Calculated properties

- Ir(cod) adsorbed on Ir(100), cod: 1,5-cyclooctadiene: rev-vdW-DF2 net Bader charge on the adsorbate 0.28 e, work function change on adsorption (one adsorbate per 1.19 nm²) -1.14 eV, highest harmonic wavenumber of the adsorbate 3022 cm-1
- hexafluorobutadiene on a clean Pd(111) surface, coverage 0.95 × 10¹⁴ cm⁻², molecular state: r2SCAN+rVV10 net Bader charge on the adsorbate -0.40 e, work function change on adsorption 0.47 eV